Mn₂TiSe₄ (P1), I on the Se site (next to 3 Mn and 1 Ti), 1/20 substitution
functional: r2SCAN+rVV10
density of states within about 0.4 eV of the Fermi level: 0.353 states/eV per atom
spin polarisation near the Fermi level: 64.36 %
net spin moment of the cell: 50.99 μB
largest spin moment on one atom: 4.483 μB

ordered In₀.₆Al₀.₄P (010) surface (C2/m), 3.7 Å thick
functional: HSE12+SOC
remark: doubtful: this k-mesh is coarse for a metal
ionization potential: 5.28 eV